Crystal	Space group	Case	Method	Result
Rb₂CO₃	P2₁/c	-	r²SCAN	high-frequency dielectric constant 2.34; ionic contribution to the dielectric constant 4.05; optical refractive index 1.53; linear birefringence 0.103; reflectivity below the band gap 0.044; α_el 7.95 Å³ per formula unit
ferroelectric SrBi₂Nb₂O₉	-	negative charge carriers (e⁻)	HSE06 with spin–orbit coupling	thermoelectric power (TEP) at 600 K with doping of 1e+18 per cubic centimetre -628 uV/K; thermoelectric power (TEP) at 600 K with doping of 1e+19 per cubic centimetre -430 uV/K; thermoelectric power (TEP) at 600 K with doping of 1e+20 per cubic centimetre -234 uV/K; thermoelectric power (TEP) at 600 K with doping of 1e+21 per cubic centimetre -67 uV/K